Crystal, Space group, Case, Method, Remark, Formation energy with the Fermi level at midgap [eV]
MgCdTe2, "P3m1, no. 156", "Mg-on-Cd antisite, in the growth environment that most promotes this defect", r2SCAN+rVV10 with HSE06 band edges, -, -0.01
calcium scandate (CaSc2O4), "Cmcm, no. 63", "F-on-O substitution, Wyckoff 4c, x = 0, y = 0.45, z = 0.25, in the chemical potential limit that most favors the defect", r2SCAN with HSE06 band edges, further charges may be stable, -1.83
magnesium imide (MgNH), "P6/m, no. 175", "Nd-on-Mg substitution, Wyckoff 6j, x = 0.07, y = 0.43, z = 0, at equilibrium with the decomposition phases", r2SCAN with HSE06 band edges, -, 0.28
Sr6Y2Al4O15, "C2, no. 5", "Al-on-Y antisite, in the growth environment that most promotes this defect", r2SCAN with HSE06 band edges, further charges may be stable, 1.22
chalcopyrite MgSnSb2, -, "Sb-on-Sn antisite, in the growth environment that most promotes this defect", r2SCAN+rVV10 with HSE06 band edges, -, 0.81
MgZn7Se8, "F-43m, no. 216", "interstitial H atom, in the growth environment that most promotes this defect", r2SCAN with HSE06 band edges, -, 1.97
Cd3ZnO4, "Pmn21, no. 31", "F-on-O substitution, 2a (0, 0.83, 0.14), allowed μi giving the lowest defect ΔHf", r2SCAN with HSE06 band edges, "Its formation energy is below zero at every Fermi level, so either the crystal takes up this defect in bulk, or a competing phase that would limit it isn't listed", -1.11
MgGaF5, C2221, "Er on Mg's site, in the growth that favours it most", r2SCAN with HSE06 band edges, -, -0.34